Calculated properties

At the PBE level, Li5AlSi (R3m, No. 160) shows a calculated band gap of 0.00 eV.
At the r²SCAN+rVV10 level, ZnBeS2 (R3m) shows an atomic volume of 16.9 Å^3/atom.
According to r²SCAN, TiMnCo2C (P4/mmm) has a mass density of 6.75 g/cm3, a crystal binding energy relative to isolated atoms of 5.27 eV per atom and a DOS at the Fermi level of 0.58 per eV per atom.
At the the learned potential PET-MAD, at its own relaxed structure and not DFT's level, RbCaRu4SiP3 (I4/mmm, No. 139) shows a MLIP equilibrium volume V_0 of 19.07 Å^3/atom, an E_form (relaxed and evaluated with an ML potential) of -0.840 eV per atom and a MLIP E_hull (MLIP-relaxed structure) of -3 meV atom⁻¹.
According to PBEsol, Sc6FePb2 (P-62m, No. 189) has a mass density of 6.25 g/cm3 and a DOS at the Fermi level of 1.00 per eV per atom.
At the r²SCAN level, YMn4Cu4Al4 (I4/mmm, No. 139) shows a DOS at the Fermi level of 0.439 per eV per atom.
At the r²SCAN level, CsY5CoI8 (P2/m) shows a formation energy per atom of -1.34 eV per atom.
According to r²SCAN+rVV10, PbBiO2Cl (Cmcm, No. 63) has a formation energy per atom of -1.49 eV per atom.